{"formula": "BaBe3O4", "sg": "P-62c, No. 190", "case": "Cl(O) (5-fold site), 1 in 32", "xc": "PBE+D3(BJ)", "total spin moment per cell [μB]": 1.001, "highest spin moment of any atom [μB]": 0.032}
{"formula": "HgZnSeTe", "sg": "P3m1, No. 156", "case": "Hg(i)×, 36-atom cell", "xc": "PBEsol", "remark": "doubtful", "total spin moment per cell [μB]": 0.234, "highest spin moment of any atom [μB]": 0.054}
{"formula": "In2Ga2P3Sb", "sg": "Cmm2", "case": "neutral Ga-on-Sb antisite, 32-atom cell", "xc": "PBEsol", "remark": "doubtful", "total spin moment per cell [μB]": 0.116, "highest spin moment of any atom [μB]": 0.017}
{"formula": "SnSiO4", "sg": "C2221", "case": "Cl substituting for O (site 2 of 2), 12.5% Cl", "xc": "LDA", "total spin moment per cell [μB]": 1}
{"formula": "Ba3ZrTi2O9", "sg": "Amm2, No. 38", "case": "V(Ba)× (site 1 of 2), 30-atom cell", "xc": "PBEsol", "remark": "doubtful: the moment doesn't fit the electron count, so bands are partly filled on this k-mesh", "total spin moment per cell [μB]": 1.437, "highest spin moment of any atom [μB]": 0.135}
{"formula": "GaAlP2", "sg": "P3m1", "case": "neutral P vacancy (next to 1 Al and 3 Ga), 36-atom cell", "xc": "PBEsol", "remark": "doubtful", "total spin moment per cell [μB]": 0.246, "highest spin moment of any atom [μB]": 0.022}
{"formula": "willemite-II Si3N4", "sg": "I-43d", "case": "Ga substituting for Si, 8.33% Ga", "xc": "PBE", "remark": "doubtful", "total spin moment per cell [μB]": 1}
{"formula": "K2TaNbO6", "sg": "Fm-3m, No. 225", "case": "V(K)×, 40-atom cell", "xc": "PBEsol", "remark": "doubtful", "total spin moment per cell [μB]": 0.155, "highest spin moment of any atom [μB]": 0.007}
{"formula": "wurtzite SiC", "case": "In(Si), 1 in 18", "xc": "r2SCAN", "remark": "doubtful: the moment doesn't fit the electron count, so bands are partly filled on this k-mesh", "total spin moment per cell [μB]": 0.843, "highest spin moment of any atom [μB]": 0.087}
{"formula": "InGa2Al2As5", "sg": "R3m, No. 160", "case": "Ge(As) (next to 4 Al), 20% Ge", "xc": "MS2", "remark": "doubtful", "total spin moment per cell [μB]": 0.242, "highest spin moment of any atom [μB]": 0.074}
{"formula": "Ti3Si3N8", "sg": "P-6, No. 174", "case": "Sb(Ti), 1 in 6", "xc": "PBE0", "remark": "doubtful", "total spin moment per cell [μB]": 0.003, "highest spin moment of any atom [μB]": 0.010}
{"formula": "In4Se3S", "sg": "P3m1", "case": "Bi substituting for Se (site 1 of 3), 1 in 12", "xc": "r2SCAN+D3(BJ)", "total spin moment per cell [μB]": 0.981, "highest spin moment of any atom [μB]": 0.247}
{"formula": "AlSb", "sg": "P3m1", "case": "neutral Sb vacancy, under +1% of biaxial strain in the (0001) plane, 36-atom cell", "xc": "PBE", "remark": "doubtful", "total spin moment per cell [μB]": 0.248, "highest spin moment of any atom [μB]": 0.012}
{"formula": "In3GaAlSb5", "sg": "R3m, No. 160", "case": "Ga(Sb)× (site 4 of 5), 40-atom cell", "xc": "PBE+D3(BJ)", "remark": "doubtful: the moment doesn't fit the electron count, so bands are partly filled on this k-mesh", "total spin moment per cell [μB]": 0.747, "highest spin moment of any atom [μB]": 0.153}
{"formula": "Sn2Ge5Si", "sg": "P3m1, No. 156", "case": "In(Sn) (next to 1 Ge and 3 Si), 25% In", "xc": "PBEsol", "remark": "doubtful: the smearing may have much effect on the result", "total spin moment per cell [μB]": 0.170, "highest spin moment of any atom [μB]": 0.026}
{"formula": "Ba4Nb2O9", "sg": "P63/m", "case": "K substituting for Ba (site 3 of 3), 1 in 8", "xc": "PBE", "total spin moment per cell [μB]": 1, "highest spin moment of any atom [μB]": 0.122}